Calculated properties

formula  case  functional  remark  net spin on the atom (in its Voronoi cell) [electrons]
diamond cubic silicon  antimony–vacancy pair, charge -2, spin 1/2, about D3d symmetry, nucleus: Si with 4 Si at 2.36 to 2.39 Å, 2.39 Å from the atom with the most spin, mean of 6 alike  r²SCAN on HSE06 geometries  probably depends on the cell's size; sensitive to the k-mesh  0.021